DFT results

formula & symmetry & case & theory & result \\
\hline
Ag1 As1 O5 Sn1 & C2/c, no. 15 & (110) surface, O-terminated, with AgOAs beneath & DFT (r2SCAN) & outward displacement of the outermost O atoms relative to the slab centre -0.27 angstrom \\
Ni2In-type Cu$_2$In & - & (21$\bar{3}$0) surface, terminated by half a layer of Cu, with CuIn beneath & DFT (r2SCAN) & outward displacement of the outermost Cu atoms relative to the slab centre -0.44 angstrom \\
Ba1 Sn3 & P6$_3$/mmc, no. 194 & (10$\bar{1}$1) surface, terminated by 2 Sn, with Ba beneath & DFT (r2SCAN) & outward displacement of the outermost Sn atoms relative to the slab centre 0.03 angstrom \\
Al1 As3 In2 & I$\bar{4}$m2, no. 119 & (100) surface, Al1 As3 In2-terminated, with Al1 As3 In2 beneath & r2SCAN+rVV10 & outward displacement of the outermost In atoms relative to the slab centre -0.45 angstrom; outward displacement of the outermost Al atoms relative to the slab centre -0.49 angstrom \\
CaGa2O4 & P21/c & (100) surface, ending in O over Ca & DFT (r2SCAN) & outward displacement of the outermost O atoms relative to the slab centre -0.42 angstrom \\
Si1 Ti1 & Cmcm, no. 63 & (001) surface, Si1 Ti1-terminated, with Si1 Ti1 beneath & DFT (r2SCAN) & outward displacement of the outermost Ti atoms relative to the slab centre -0.16 angstrom; outward displacement of the outermost Si atoms relative to the slab centre 0.13 angstrom \\
Ga2 Y1 & P6/mmm, no. 191 & (10$\bar{1}$1) surface, Ga-terminated, with Y beneath & DFT (r2SCAN) & outward displacement of the outermost Ga atoms relative to the slab centre -0.08 angstrom \\
Cu2Mg7O9 & P-1 & (023) surface, ending in Cu2Mg7O9 over Cu2Mg7O9 & DFT (r2SCAN) & outward displacement of the outermost Mg atoms relative to the slab centre -0.02 angstrom; outward displacement of the outermost O atoms relative to the slab centre 0.05 angstrom; outward displacement of the outermost Cu atoms relative to the slab centre 0.11 angstrom \\
SrB4S7 & Pmn21 & (010) surface, ending in 2 S over SrB2S & DFT (r2SCAN) & outward displacement of the outermost S atoms relative to the slab centre -0.02 angstrom \\
Dy1 Li1 O12 P4 & C2/c, no. 15 & (20$\bar{1}$) surface, O-terminated, with O and P beneath & DFT (r2SCAN) & outward displacement of the outermost O atoms relative to the slab centre 0.13 angstrom \\
Mn1 Ni1 O8 Se2 & P$\bar{3}$m1, no. 164 & (10$\bar{1}$1) surface, terminated by half a layer of Ni, with 2 O beneath & r2SCAN+U & outward displacement of the outermost Ni atoms relative to the slab centre -2.31 angstrom \\
Ba1 Ni1 S2 & P4/nmm, no. 129 & (110) surface, terminated by half a layer of S, with BaNiS beneath & DFT (r2SCAN) & outward displacement of the outermost S atoms relative to the slab centre -0.14 angstrom \\
Hf2 N2 O1 & I4/mmm, no. 139 & (101) surface, N-terminated, with Hf beneath & DFT (r2SCAN) & outward displacement of the outermost N atoms relative to the slab centre -0.02 angstrom \\
Al4 Au3 Ga1 Sr2 & P$\bar{4}$m2, no. 115 & (112) surface, AuAl-terminated, with Sr$_2$AuGaAl$_2$ beneath & DFT (r2SCAN) & outward displacement of the outermost Al atoms relative to the slab centre -0.24 angstrom; outward displacement of the outermost Au atoms relative to the slab centre -0.34 angstrom \\
TiRh4In3 & I4/mmm & (001) surface, ending in half a plane of In over 2 Rh & DFT (r2SCAN) & outward displacement of the outermost In atoms relative to the slab centre -0.29 angstrom \\
Ba2O & P4/nmm & (100) surface, ending in Ba2O over Ba2O & r2SCAN+rVV10 & outward displacement of the outermost Ba atoms relative to the slab centre 0.08 angstrom; outward displacement of the outermost O atoms relative to the slab centre -0.20 angstrom \\
C2 Pt1 U2 & I4/mmm, no. 139 & (110) surface, C2 Pt1 U2-terminated, with C2 Pt1 U2 beneath & DFT (r2SCAN) & outward displacement of the outermost U atoms relative to the slab centre -0.02 angstrom; outward displacement of the outermost Pt atoms relative to the slab centre -0.16 angstrom; outward displacement of the outermost C atoms relative to the slab centre -0.06 angstrom \\
Al4 Ge2 La2 Ni1 & I4/mmm, no. 139 & (101) surface, Al-terminated, with Ge beneath & DFT (r2SCAN) & outward displacement of the outermost Al atoms relative to the slab centre -0.23 angstrom \\
O10 P2 Sr1 V2 & Fdd2, no. 43 & (010) surface, V-terminated, with 2 O beneath & r2SCAN+U & outward displacement of the outermost V atoms relative to the slab centre -0.69 angstrom \\
Fe5 Pt1 & Cmmm, no. 65 & (110) surface, terminated by half a layer of Fe, with Fe and Fe beneath & DFT (r2SCAN) & outward displacement of the outermost Fe atoms relative to the slab centre -0.33 angstrom \\
Sb1 Te2 Tl1 & R$\bar{3}$m, no. 166 & (10$\bar{1}$1) surface, terminated by half a layer of Sb, with Te beneath & r2SCAN+rVV10 & outward displacement of the outermost Sb atoms relative to the slab centre -0.45 angstrom \\
Ba1 Fe2 P2 & I4/mmm, no. 139 & (103) surface, Fe-terminated, with P beneath & DFT (r2SCAN) & outward displacement of the outermost Fe atoms relative to the slab centre -0.27 angstrom \\
O5 Pr2 Ti1 & Pnma, no. 62 & (110) surface, terminated by half a layer of O, with Pr, Pr, Ti, 3 O, 3 O, Ti, Pr, Pr, 4 O and Pr beneath & DFT (r2SCAN) & outward displacement of the outermost O atoms relative to the slab centre -0.15 angstrom \\
Na2YbCdSb2 & Pmc21 & (010) surface, ending in Na over Sb & r2SCAN+rVV10 & outward displacement of the outermost Na atoms relative to the slab centre -0.28 angstrom \\
γ-CuTi-type TiAg & - & (100) surface, TiAg-terminated, with TiAg beneath & DFT (r2SCAN) & outward displacement of the outermost Ti atoms relative to the slab centre -0.14 angstrom; outward displacement of the outermost Ag atoms relative to the slab centre -0.01 angstrom \\
HoAu2 & I4/mmm & (110) surface, ending in HoAu2 over HoAu2 & DFT (r2SCAN) & outward displacement of the outermost Ho atoms relative to the slab centre 0.02 angstrom; outward displacement of the outermost Au atoms relative to the slab centre -0.05 angstrom \\
Cu2CdSiS4 & Pmn21 & (010) surface, ending in 2 S over 2 Cu & DFT (r2SCAN) & outward displacement of the outermost S atoms relative to the slab centre 0.06 angstrom \\
trigonal erbium trihydride (0001) surface & - & terminated by 3 H over H & DFT (r2SCAN) & outward displacement of the outermost H atoms relative to the slab centre 0.01 angstrom \\
Ge1 Ni1 Zr1 & Pnma, no. 62 & (101) surface, Ge-terminated, with Zr beneath & DFT (r2SCAN) & outward displacement of the outermost Ge atoms relative to the slab centre -0.27 angstrom \\
Be13 Sr1 & Fm$\bar{3}$c, no. 226 & (111) surface, terminated by half a layer of Be, with 3 Be beneath & DFT (r2SCAN) & outward displacement of the outermost Be atoms relative to the slab centre -0.15 angstrom \\
orthorhombic TiNiSi & Pnma, no. 62 & (101) surface, TiSi-terminated, with Ti beneath & DFT (r2SCAN) & outward displacement of the outermost Ti atoms relative to the slab centre -0.15 angstrom; outward displacement of the outermost Si atoms relative to the slab centre 0.04 angstrom \\
CaCu5-type YNi$_5$ & - & (10$\bar{1}$1) surface, terminated by half a layer of Ni, with Ni and YNi$_2$ beneath & DFT (r2SCAN) & outward displacement of the outermost Ni atoms relative to the slab centre -0.12 angstrom \\